Calculated properties

ordered Hf₀.₅Zr₀.₅O₂ (#7), (001) plane strained biaxially by -1.6%
functional: DFT-PBEsol
computed direct gap Eg,dir: 4.161 eV

Cs4NbPtF12 (P-3m1)
functional: SevenNet-l3i5 (machine-learned potential)
formation energy per atom: -2.67 eV atom⁻¹

ordered W₀.₅Mo₀.₅SeTe (#156)
functional: DFT-PBE
remark: doubtful: the gap is so narrow that the bands may be crossed or inverted
computed direct gap Eg,dir: 0.587 eV

LuScSi₂O₇ (#5), (100) plane strained biaxially by +3.6%
functional: DFT-r2SCAN
volume: 12.5 Å3/atom

CdHgZn2S4 (Cm)
functional: Stillinger-Weber (force field)
B0: 83 GPa

SrLaGaO₄ (strontium lanthanum gallium oxide) (#107), (110) plane strained biaxially by +0.5%
functional: DFT-PBEsol
conduction-band effective mass: 0.65 m0

ordered Ba₀.₅Sr₀.₅Mg₂P₂ (#164)
functional: PET-MAD-S 1.6 (machine-learned potential)
remark: without LO-TO splitting
maximum zone-center phonon frequency (no LO-TO splitting): 365 cm⁻¹

delafossite CuTaN₂ (#166), (101̄0) plane strained biaxially by +0.8%
functional: GLLB-SC
remark: doubtful
conduction-band effective mass: 0.49 m0

Ta₂SiS₂ (#166), (0001) plane strained biaxially by -1%
functional: PBE+D3(BJ)
out-of-plane strain normal to (0001): 0.858 %

SnIn (C2/m)
functional: DFT-PBEsol
remark: doubtful: the k-mesh, or the interpolation on it, may be too coarse
average DOS within approximately ±0.4 eV of the Fermi level: 0.481 states/eV per atom

GaTe (gallium telluride), two-dimensional crystal, biaxial in-plane strain ε = +0.8%
functional: DFT-PBE
remark: doubtful
conduction-band effective mass: 0.29 m0

MgMnF₄ (magnesium manganese fluoride) (#65)
functional: LDA (VWN)
remark: doubtful
harmonic mean of the directional hole effective masses: 3.728 m0

BaCd₂Sb₂ (barium cadmium antimonide) (#164)
functional: MACE-MPA-0 (machine-learned potential)
volume: 33.2 Å3/atom

ordered In₀.₅Ga₀.₅SbN₂ (#6)
functional: MACE-MPA-0 (machine-learned potential)
volume: 17.6 Å3/atom

BaGe (barium germanide) (#63), -1% [001] uniaxial strain
functional: DFT-PBE
N(EF): 0.364 states/eV per atom
stress along the uniaxial loading direction (positive for tension): -0.461 GPa

intermetallic RuRhCo₈ (#156)
functional: DFT-PBE
average DOS within approximately ±0.2 eV of the Fermi level: 1.032 states/eV per atom
electron spin polarization in an energy window around EF: -37.30 %
largest atomic spin magnetic moment: 1.740 Bohr magnetons

HfSi₃O₈ (#160)
functional: DFT-PBE
remark: doubtful: it includes the strain energy of another functional's geometry
formation energy per atom: -2.76 eV atom⁻¹

GaAl₂Sb₃ (gallium aluminum antimonide) (#156)
functional: PBE+D3(BJ)
volume: 29.3 Å3/atom

ZrS₂ (zirconium sulfide), two-dimensional crystal, biaxial in-plane strain ε = +1%
functional: PBE0@PBE
computed E_gap: 2.90 eV

MoP (molybdenum phosphide) (#194)
functional: LAK
average DOS within approximately ±0.2 eV of the Fermi level: 0.380 states/eV per atom

BaAl₂SnO₆ (barium aluminum tin oxide) (#123), external pressure of 16 GPa
functional: DFT-PBE
computed E_gap: 0.00 eV

BiTeI, sheet, +1.5% biaxial strain in its plane
functional: HSE06@PBE
computed E_gap: 1.94 eV

InSbNAs (#156)
functional: DFT (LDA)
G_Hill: 22.42 GPa
VRH-averaged elastic modulus E: 61.21 GPa
second-order elastic constant C11: 106.7 GPa
second-order elastic constant C12: 81.15 GPa
second-order elastic constant C13: 41.29 GPa
second-order elastic constant C33: 139.8 GPa

Pt2Ni2GeSi3 (Pm)
functional: PET-OMat-S (machine-learned potential)
remark: without LO-TO splitting
maximum zone-center phonon frequency (no LO-TO splitting): 416 cm⁻¹